crystal  case  method  remark  quadrupole coupling C_Q of ¹⁷O [MHz]
amorphous-phase InGaZnO₄  O atom (bonded to 1 In, 1 Ga and 2 Zn; to 1 Ga and 2 Zn without the defect; 2.89 Å from the defect) at interstitial H (charge -1; as H on metal; nearest metals Zn at 1.7 Å, Ga at 1.8 Å, Zn at 2.7 Å, Ga at 2.9 Å and Zn at 3.0 Å)  HSE06 on r2SCAN geometries  such values missed their lab check; a learned potential made the glass; usually not the lowest form at this charge  2.15